Calculations on Ca$_2$ZnAs$_2$ (space group Cmc2$_1$, No. 36) (at a temperature of 300 K) with r²SCAN yield a lattice thermal conductivity κ$_L$ of 2.4 W/m-K, an isotopically pure κ$_{ph}$ of 2.5 W/m-K, a κ$_{lat}$ (grain size 100 nm) of 1.8 W/m-K, a lattice thermal diffusivity (D$_{lat}$) of 1.5 mm²/s, a volumetric specific heat at constant volume of 1.66 MJ/(m³ K) and a heat-capacity-weighted anharmonic linewidth-to-frequency ratio in percent of 1.7.
Calculations on SrCuCrS$_3$ (space group P2$_1$/m, No. 11) (at a temperature of 600 K) with r²SCAN yield a phononic part of the thermal conductivity for heat flow along the crystallographic a axis of 1.0 W/m-K, a κ$_L$ along b of 2.1 W/m-K and a lattice part of the thermal conductivity along c of 1.3 W/m-K.
Calculations on rhombohedral Al$_4$C$_3$ (space group R$\bar{3}$m, No. 166) (at a temperature of 300 K) with r²SCAN yield a lattice thermal conductivity κ$_L$ of 28 W/m-K, an isotopically pure κ$_{ph}$ of 29 W/m-K, a κ$_{lat}$ (grain size 100 nm) of 17 W/m-K, a lattice thermal diffusivity (D$_{lat}$) of 12 mm²/s, a volumetric specific heat at constant volume of 2.38 MJ/(m³ K) and a heat-capacity-weighted anharmonic linewidth-to-frequency ratio in percent of 1.2.
Calculations on MnGa2O4 (space group Fd-3m) (at 600 K) with r²SCAN+U yield a lattice thermal conductivity κ$_L$ of 7.4 W/m-K, an isotopically pure κ$_{ph}$ of 7.4 W/m-K, a κ$_{lat}$ (grain size 100 nm) of 4.8 W/m-K, a lattice thermal diffusivity (D$_{lat}$) of 2.1 mm²/s, a volumetric specific heat at constant volume of 3.57 MJ/(m³ K) and a heat-capacity-weighted anharmonic linewidth-to-frequency ratio in percent of 4.2.
Calculations on Mg$_3$TeO$_6$ (space group R3, No. 146) (at a temperature of 300 K) with r²SCAN yield a lattice thermal conductivity κ$_L$ of 11 W/m-K, an isotopically pure κ$_{ph}$ of 12 W/m-K, a κ$_{lat}$ (grain size 100 nm) of 6.7 W/m-K, a lattice thermal diffusivity (D$_{lat}$) of 4.0 mm²/s, a volumetric specific heat at constant volume of 2.82 MJ/(m³ K) and a heat-capacity-weighted anharmonic linewidth-to-frequency ratio in percent of 1.1.
With r²SCAN+rVV10, we obtain for Ba$_6$TeSe$_2$S$_3$ (space group C2/m, No. 12) (at a temperature of 600 K) a lattice thermal conductivity κ$_L$ of 1.7 W/m-K, an isotopically pure κ$_{ph}$ of 1.7 W/m-K, a κ$_{lat}$ (grain size 100 nm) of 1.3 W/m-K, a lattice thermal diffusivity (D$_{lat}$) of 1.5 mm²/s, a volumetric specific heat at constant volume of 1.16 MJ/(m³ K) and a heat-capacity-weighted anharmonic linewidth-to-frequency ratio in percent of 4.7.
With r²SCAN+rVV10, we obtain for AuAlSe2 (space group P42/m) (at 600 K) a phononic part of the thermal conductivity for heat flow along the crystallographic a axis of 0.70 W/m-K, a κ$_L$ along b of 0.70 W/m-K and a lattice part of the thermal conductivity along c of 2.1 W/m-K.
With r²SCAN+U, we obtain for MgMn$_2$O$_4$ (space group I4$_1$/a, No. 88) (at a temperature of 600 K) a phononic part of the thermal conductivity for heat flow along the crystallographic a axis of 7.1 W/m-K, a κ$_L$ along b of 7.1 W/m-K and a lattice part of the thermal conductivity along c of 8.2 W/m-K.
Calculations on Mg$_2$InSbN$_4$ (space group Pmn2$_1$, No. 31) (at a temperature of 600 K) with r²SCAN yield a phononic part of the thermal conductivity for heat flow along the crystallographic a axis of 26 W/m-K, a κ$_L$ along b of 16 W/m-K and a lattice part of the thermal conductivity along c of 20 W/m-K.
With r²SCAN, we obtain for NaInSi$_2$O$_6$ (space group C2/c, No. 15) (at a temperature of 600 K) a lattice thermal conductivity κ$_L$ of 2.5 W/m-K, an isotopically pure κ$_{ph}$ of 2.5 W/m-K, a κ$_{lat}$ (grain size 100 nm) of 2.2 W/m-K, a lattice thermal diffusivity (D$_{lat}$) of 0.80 mm²/s, a volumetric specific heat at constant volume of 3.13 MJ/(m³ K) and a heat-capacity-weighted anharmonic linewidth-to-frequency ratio in percent of 5.2.
With r²SCAN, we obtain for CuZnPdO$_4$ (space group Imma, No. 74) (at a temperature of 300 K) a phononic part of the thermal conductivity for heat flow along the crystallographic a axis of 24 W/m-K, a κ$_L$ along b of 32 W/m-K and a lattice part of the thermal conductivity along c of 20 W/m-K.
With r²SCAN+rVV10, we obtain for NiMnFeS$_3$ (space group P2$_1$/m, No. 11) (at a temperature of 300 K) (remark: metallic, and in good metals electrons carry most of the heat; the lattice part leaves out scattering by electrons, so may be too high) a phononic part of the thermal conductivity for heat flow along the crystallographic a axis of 2.5 W/m-K, a κ$_L$ along b of 3.9 W/m-K and a lattice part of the thermal conductivity along c of 3.4 W/m-K.
Calculations on Cu2HgSnSe3S (space group Cm) (at 300 K) with r²SCAN yield a phononic part of the thermal conductivity for heat flow along the crystallographic a axis of 1.7 W/m-K, a κ$_L$ along b of 1.6 W/m-K and a lattice part of the thermal conductivity along c of 1.4 W/m-K.
Calculations on Sr$_4$GaRuO$_8$ (space group Cmmm, No. 65) (at a temperature of 300 K) with r²SCAN yield a phononic part of the thermal conductivity for heat flow along the crystallographic a axis of 4.8 W/m-K, a κ$_L$ along b of 4.3 W/m-K and a lattice part of the thermal conductivity along c of 4.8 W/m-K.
With r²SCAN, we obtain for Ca$_8$P$_5$Cl (space group I$\bar{4}$, No. 82) (at a temperature of 600 K) a lattice thermal conductivity κ$_L$ of 1.2 W/m-K, an isotopically pure κ$_{ph}$ of 1.2 W/m-K, a κ$_{lat}$ (grain size 100 nm) of 1.1 W/m-K, a lattice thermal diffusivity (D$_{lat}$) of 0.68 mm²/s, a volumetric specific heat at constant volume of 1.70 MJ/(m³ K) and a heat-capacity-weighted anharmonic linewidth-to-frequency ratio in percent of 5.3.
With r²SCAN+U, we obtain for AgMgNiF$_6$ (space group C2/c, No. 15) (at a temperature of 300 K) a lattice thermal conductivity κ$_L$ of 4.1 W/m-K, an isotopically pure κ$_{ph}$ of 4.1 W/m-K, a κ$_{lat}$ (grain size 100 nm) of 3.3 W/m-K, a lattice thermal diffusivity (D$_{lat}$) of 1.4 mm²/s, a volumetric specific heat at constant volume of 2.86 MJ/(m³ K) and a heat-capacity-weighted anharmonic linewidth-to-frequency ratio in percent of 2.2.
Calculations on Ca$_3$GaN$_3$ (space group P6$_3$/m, No. 176) (at a temperature of 300 K) with r²SCAN yield a lattice thermal conductivity κ$_L$ of 7.6 W/m-K, an isotopically pure κ$_{ph}$ of 7.6 W/m-K, a κ$_{lat}$ (grain size 100 nm) of 4.5 W/m-K, a lattice thermal diffusivity (D$_{lat}$) of 3.6 mm²/s, a volumetric specific heat at constant volume of 2.12 MJ/(m³ K) and a heat-capacity-weighted anharmonic linewidth-to-frequency ratio in percent of 1.5.
With r²SCAN+U, we obtain for MnSO$_3$ (space group R$\bar{3}$, No. 148) (at a temperature of 600 K) a lattice thermal conductivity κ$_L$ of 1.5 W/m-K, an isotopically pure κ$_{ph}$ of 1.5 W/m-K, a κ$_{lat}$ (grain size 100 nm) of 1.4 W/m-K, a lattice thermal diffusivity (D$_{lat}$) of 0.52 mm²/s, a volumetric specific heat at constant volume of 2.88 MJ/(m³ K) and a heat-capacity-weighted anharmonic linewidth-to-frequency ratio in percent of 6.4.
With r²SCAN+rVV10, we obtain for Cs$_2$MnSe$_2$ (space group Ibam, No. 72) (at a temperature of 300 K) a phononic part of the thermal conductivity for heat flow along the crystallographic a axis of 0.65 W/m-K, a κ$_L$ along b of 0.37 W/m-K and a lattice part of the thermal conductivity along c of 1.4 W/m-K.
Calculations on MgSn5Te6 (space group C2/m) (at 300 K) with r²SCAN+rVV10 yield a lattice thermal conductivity κ$_L$ of 1.2 W/m-K, an isotopically pure κ$_{ph}$ of 1.2 W/m-K, a κ$_{lat}$ (grain size 100 nm) of 1.1 W/m-K, a lattice thermal diffusivity (D$_{lat}$) of 0.93 mm²/s, a volumetric specific heat at constant volume of 1.32 MJ/(m³ K) and a heat-capacity-weighted anharmonic linewidth-to-frequency ratio in percent of 6.8.
With r²SCAN, we obtain for Zr$_3$WN$_6$ (space group Cmc2$_1$, No. 36) (at a temperature of 600 K) a phononic part of the thermal conductivity for heat flow along the crystallographic a axis of 3.8 W/m-K, a κ$_L$ along b of 2.6 W/m-K and a lattice part of the thermal conductivity along c of 4.1 W/m-K.
Calculations on Nb$_3$Si (space group I$\bar{4}$, No. 82) (at a temperature of 300 K) with r²SCAN (remark: metallic, and in good metals electrons carry most of the heat; the lattice part leaves out scattering by electrons, so may be too high) yield a phononic part of the thermal conductivity for heat flow along the crystallographic a axis of 5.7 W/m-K, a κ$_L$ along b of 5.7 W/m-K and a lattice part of the thermal conductivity along c of 8.9 W/m-K.
With r²SCAN, we obtain for γ-Ca$_2$SiO$_4$ (space group Pnma, No. 62) (at a temperature of 300 K) a lattice thermal conductivity κ$_L$ of 7.4 W/m-K, an isotopically pure κ$_{ph}$ of 7.6 W/m-K, a κ$_{lat}$ (grain size 100 nm) of 5.2 W/m-K, a lattice thermal diffusivity (D$_{lat}$) of 3.4 mm²/s, a volumetric specific heat at constant volume of 2.17 MJ/(m³ K) and a heat-capacity-weighted anharmonic linewidth-to-frequency ratio in percent of 1.5.
Calculations on AgZnTe2 (space group I-42d) (at 300 K) with r²SCAN+rVV10 (remark: metallic, and in good metals electrons carry most of the heat; the lattice part leaves out scattering by electrons, so may be too high) yield a lattice thermal conductivity κ$_L$ of 2.0 W/m-K, an isotopically pure κ$_{ph}$ of 2.0 W/m-K, a κ$_{lat}$ (grain size 100 nm) of 1.4 W/m-K, a lattice thermal diffusivity (D$_{lat}$) of 1.4 mm²/s, a volumetric specific heat at constant volume of 1.38 MJ/(m³ K) and a heat-capacity-weighted anharmonic linewidth-to-frequency ratio in percent of 2.8.
With r²SCAN+U, we obtain for ZnMnF$_6$ (space group R$\bar{3}$, No. 148) (at a temperature of 600 K) a lattice thermal conductivity κ$_L$ of 2.7 W/m-K, an isotopically pure κ$_{ph}$ of 2.7 W/m-K, a κ$_{lat}$ (grain size 100 nm) of 2.4 W/m-K, a lattice thermal diffusivity (D$_{lat}$) of 0.82 mm²/s, a volumetric specific heat at constant volume of 3.34 MJ/(m³ K) and a heat-capacity-weighted anharmonic linewidth-to-frequency ratio in percent of 6.7.
Calculations on ThCl4 (space group I41/a) (at 600 K) with r²SCAN+rVV10 yield a lattice thermal conductivity κ$_L$ of 1.0 W/m-K, an isotopically pure κ$_{ph}$ of 1.0 W/m-K, a κ$_{lat}$ (grain size 100 nm) of 0.81 W/m-K, a lattice thermal diffusivity (D$_{lat}$) of 0.66 mm²/s, a volumetric specific heat at constant volume of 1.55 MJ/(m³ K) and a heat-capacity-weighted anharmonic linewidth-to-frequency ratio in percent of 6.1.
With r²SCAN, we obtain for gamma-BiB$_3$O$_6$ (space group P2$_1$/c, No. 14) (at a temperature of 600 K) a lattice thermal conductivity κ$_L$ of 2.8 W/m-K, an isotopically pure κ$_{ph}$ of 2.8 W/m-K, a κ$_{lat}$ (grain size 100 nm) of 2.5 W/m-K, a lattice thermal diffusivity (D$_{lat}$) of 0.76 mm²/s, a volumetric specific heat at constant volume of 3.72 MJ/(m³ K) and a heat-capacity-weighted anharmonic linewidth-to-frequency ratio in percent of 3.1.
With r²SCAN+U, we obtain for MnTiO$_3$ (space group Cmcm, No. 63) (at a temperature of 300 K) a lattice thermal conductivity κ$_L$ of 6.2 W/m-K, an isotopically pure κ$_{ph}$ of 6.2 W/m-K, a κ$_{lat}$ (grain size 100 nm) of 4.2 W/m-K, a lattice thermal diffusivity (D$_{lat}$) of 3.0 mm²/s, a volumetric specific heat at constant volume of 2.07 MJ/(m³ K) and a heat-capacity-weighted anharmonic linewidth-to-frequency ratio in percent of 3.8.
Calculations on YBiMg2O6 (space group R3) (at 600 K) with r²SCAN yield a lattice thermal conductivity κ$_L$ of 3.7 W/m-K, an isotopically pure κ$_{ph}$ of 3.7 W/m-K, a κ$_{lat}$ (grain size 100 nm) of 2.8 W/m-K, a lattice thermal diffusivity (D$_{lat}$) of 1.2 mm²/s, a volumetric specific heat at constant volume of 3.17 MJ/(m³ K) and a heat-capacity-weighted anharmonic linewidth-to-frequency ratio in percent of 3.5.
Calculations on NaMnAs (space group P4/nmm, No. 129) (at a temperature of 300 K) with r²SCAN yield a phononic part of the thermal conductivity for heat flow along the crystallographic a axis of 5.6 W/m-K, a κ$_L$ along b of 5.6 W/m-K and a lattice part of the thermal conductivity along c of 2.5 W/m-K.
With r²SCAN, we obtain for BaVTeO$_6$ (space group P$\bar{3}$1c, No. 163) (at a temperature of 600 K) a phononic part of the thermal conductivity for heat flow along the crystallographic a axis of 2.5 W/m-K, a κ$_L$ along b of 2.5 W/m-K and a lattice part of the thermal conductivity along c of 1.4 W/m-K.
With r²SCAN, we obtain for CaMn$_2$As$_2$ (space group P$\bar{3}$m1, No. 164) (at a temperature of 600 K) a phononic part of the thermal conductivity for heat flow along the crystallographic a axis of 3.6 W/m-K, a κ$_L$ along b of 3.6 W/m-K and a lattice part of the thermal conductivity along c of 2.6 W/m-K.